DFT results

PBE gives a (001) slab of orthorhombic TaW2 in Fmmm, #69 (slab thickness = 6.7 Å) a density of states within about 0.2 eV of the Fermi level of 0.873 states/eV per atom. PET-OMat-S (machine-learned potential) gives orthorhombic FeNiB2 in Pmc21, #26 a volume of 8 Å³/atom. PBE+D3(BJ) gives Al2GaB3N3P3 in P31m a calculated band gap of 1.0 eV. As measured, SiO2 (amorphous) has an ionisation energy of 9.4 eV. r²SCAN+D4 gives the (001) surface of stishovite (SiO2) in P42/mnm (4.0 Å film) an ionization potential of 7.4 eV. PBE predicts that a (010) slab of orthorhombic InGa4As3Sb2 in Imm2, #44 (slab thickness = 4.3 Å) has an ionization potential of 4.6 eV. PBEsol predicts that a sheet of 1T-PtSSe (1L nanosheet) (remark: doubtful: it includes the strain energy of another functional's geometry) has a formation energy of -0.4 eV/atom. SevenNet-l3i5 (machine-learned potential) gives a C substitutional on N (site 2 of 4) in orthorhombic BaCa3Zn2N4 in Amm2, #38 (1 of 12 replaced) a substitution energy of 2.9 eV. PBEsol gives orthorhombic Ti6TaNbSi8 in Cmmm, #65 a density of states within about 0.4 eV of the Fermi level of 0.590 states/eV per atom and an energy of mixing from Ti3TaSi4 and Ti3NbSi4 in the Pmmm structure of -0.018 meV/atom. In experiments on Si3N4 (amorphous), the electron affinity is 2 eV. PBEsol predicts that the (0001) surface of β-Si3N4 in P63/m (7.3 Å film) has an electron affinity of 4.0 eV. PBEsol gives a Ce substitutional on La in orthorhombic lanthanum aluminum oxide (LaAlO3) in Imma, #74 (12.5% Ce-doped) a net spin moment of the cell of 1 μB and a largest spin moment on one atom of 0.976 μB. PBEsol predicts that a (10-10) slab of trigonal TaMoN2 in P-3m1, #164 (slab thickness = 7.5 Å) has a density of states within about 0.2 eV of the Fermi level of 0.432 states/eV per atom. r²SCAN+D3(BJ) predicts that tetragonal CdMgZn2Se4 in P-42m, #111 (remark: doubtful: it includes the strain energy of another functional's geometry) has an energy of mixing from CdZn3Se4 and CdMg3Se4 in the P-43m structure of 6.763 meV/atom.